{"formula": "InGaZnO4 in a low-density amorphous state at 5.53 g/cm³", "case": "Ga atom (bonded to 4 O; 3.45 Å from the defect) at an O vacancy holding two H (charge 0; as two H on metals; the missing O was bonded to 2 In and 1 Zn; nearest metals In at 2.0 Å, Zn at 2.1 Å, In at 2.1 Å, Zn at 3.6 Å and Zn at 3.6 Å)", "xc": "LAK on r²SCAN geometries", "remark": "such values missed their lab check; a learned potential made the glass", "quadrupole coupling C_Q of ⁷¹Ga [MHz]": 17.5}
{"formula": "amorphous In-Ga-Zn-O (In:Ga:Zn = 1:1:2)", "case": "Ga atom (bonded to 4 O; 3.21 Å from the defect) at an O vacancy holding one H (charge +1; as H on metal; the missing O was bonded to 1 Ga and 2 Zn; nearest metals Zn at 1.7 Å, Zn at 1.8 Å, Ga at 2.6 Å, Zn at 3.1 Å and Ga at 3.2 Å)", "xc": "HSE06 on r²SCAN geometries", "remark": "such values missed their lab check; a learned potential made the glass", "quadrupole coupling C_Q of ⁷¹Ga [MHz]": 14.4}